Calculated properties

crystal & symmetry & system & method & remark & result \\
\hline
NbS & Cmcm & - & PBEsol & - & density 6.860 g/cm³; mean distance to the nearest neighbour 2.499 Å; lattice constant a 3.251 Å; lattice constant b 5.641 Å; lattice constant c 6.598 Å; mean distance from the Nb site to its 6 nearest neighbours 2.500 Å \\
Sc3AlN4 & Cmmm & - & r2SCAN & - & theoretical smallest direct gap 0.665 eV \\
RbAgHfF6 & P312 & on the lattice of KAgHfF6 & EV93 & - & theoretical band gap 3.72 eV \\
BaAl$_2$PbO$_6$ & #148 & - & r2SCAN & - & formation energy -2.52 eV per atom \\
Nb$_3$VC$_2$N$_2$ & #25 & - & PBEsol & - & elastic Debye temperature 740.0 K \\
Ge2As2S5 & P-3m1 & - & revTPSS & - & mean electron effective mass 0.27 electron masses \\
RbLi2VO4 & I-42m & - & BLYP & - & hole mass (harmonic mean over directions) 2.043 m_e \\
tetragonal zircon BiVO$_4$ & - & - & rSCAN & doubtful: it includes the strain energy of another functional's geometry & formation energy -2.15 eV per atom \\
Sr$_3$Cu$_2$AgAs$_3$ & #155 & - & PET-OMat-S (machine-learned potential) & - & transverse speed of sound in a polycrystal 2.385 km/s; elastic Debye temperature 273.7 K \\
ordered Mg$_{0.25}$Zn$_{0.75}$Se$_{0.5}$S$_{0.25}$Te$_{0.25}$ & #8 & - & r2SCAN & - & volume 24.2 Å³ per atom \\
Ga$_2$SiTe & #122 & - & LDA & - & volume 24.9 Å³ per atom \\
ZnGe & P-1 & on the lattice of AlGe & PBEsol & - & theoretical band gap 0.00 eV \\
Ti$_2$CuAg$_3$ & #187 & (11$\bar{2}$0) biaxial strain, ε = -0.75% & r2SCAN & - & lowest optical phonon at the zone centre (negative if imaginary) 35.77 cm⁻¹ \\
NaLiSe & #129 & - & PBEsol & - & volume 19.7 Å³ per atom \\
In$_4$NPAs$_2$ & #82 & - & GFN1-xTB (tight binding) & without LO-TO splitting & highest zone-center phonon frequency 396 cm⁻¹ \\
ScInAl$_2$O$_6$ & #164 & under 12 GPa & HSE06 & - & theoretical band gap 5.11 eV \\
Ta6Nb & R-3 & - & HSEsol & - & density of states within about 0.2 eV of the Fermi level 1.056 states/eV per atom \\
Mg$_3$Mn$_3$Se$_4$Te$_2$ & #156 & (0001) biaxial strain, ε = +2% & PBEsol & not the ground state & net magnetic moment 1.25 μB per atom \\
ordered Mg$_{0.25}$Cd$_{0.75}$S & #160 & under biaxial strain of -4.5% in the (10$\bar{1}$0) plane, other dimensions fixed & HSE06 & - & lowest optical phonon at the zone centre (negative if imaginary) 28.26 cm⁻¹ \\
TeAsCl & #186 & - & LDA & - & theoretical band gap 0.96 eV \\
Heusler GdPd$_2$In & - & (001) biaxial strain, ε = +2% & PBEsol & - & lowest optical phonon at the zone centre (negative if imaginary) 67.74 cm⁻¹ \\
ordered Ba$_{0.5}$Sr$_{0.5}$LaAu$_4$ & #71 & - & rVV10 & doubtful: it includes the strain energy of another functional's geometry & formation energy -0.81 eV per atom \\
ordered AgAuTe$_{0.5}$Se$_{0.5}$ & #35 & - & MACE-MPA-0+D3(BJ) (machine-learned potential) & - & shear modulus (Hill average) 12.36 GPa; Young's modulus (Hill average) 33.23 GPa; highest zone-centre vibration of the computed cell 218.8 cm⁻¹; Poisson's ratio (Hill average) 0.344; longitudinal speed of sound in a polycrystal 2.398 km/s; transverse speed of sound in a polycrystal 1.170 km/s \\
Be$_3$MgSeTe$_3$ & #160 & uniaxial [0001] strain of -1.6% & r2SCAN & - & volume 23.5 Å³ per atom \\
InAuNiSn & #156 & - & PBEsol & - & resistivity times mean free path, ρλ (mean over directions) 9.121 10⁻¹⁶ Ω m²; resistivity times mean free path, ρλ (in the basal plane) 7.602 10⁻¹⁶ Ω m²; resistivity times mean free path, ρλ (along c) 15.19 10⁻¹⁶ Ω m²; Poisson's ratio (Hill average) 0.352; longitudinal speed of sound in a polycrystal 3.852 km/s; transverse speed of sound in a polycrystal 1.841 km/s \\
Y$_{10}$PN & #10 & (001) biaxial strain, ε = +2% & r2SCAN & - & lowest optical phonon at the zone centre (negative if imaginary) 32.88 cm⁻¹ \\
Ge1 Hg1 O3 & R-3c & - & BEEF-vdW & - & volume 11.3 Å³ per atom \\
LaCoGa$_3$ & #107 & keeping the LaCoSi$_3$ lattice & r2SCAN & - & resistivity at 300 K 46.9 μΩ cm \\
TaNb3Ga4 & Cm & - & r2SCAN & - & density of states within about 0.4 eV of the Fermi level 0.278 states/eV per atom; highest zone-centre vibration of the computed cell 304.6 cm⁻¹; energy of mixing from NbGa and TaGa in the Cmcm structure -1.452 meV/atom \\
Mg$_2$AgInSe$_4$ & #121 & (100) biaxial strain, ε = +1.5% & DD-r2SCANH & - & theoretical smallest direct gap 2.588 eV \\
CaBi$_2$ZrO$_6$ & #146 & under 6 GPa & r2SCAN & - & volume 14.1 Å³ per atom \\
ordered AlAs$_{0.25}$Sb$_{0.75}$ & #38 & under 2 GPa & r2SCAN & - & longest distance from Al to its first shell of neighbours 2.659 Å; change in volume -3.095 % \\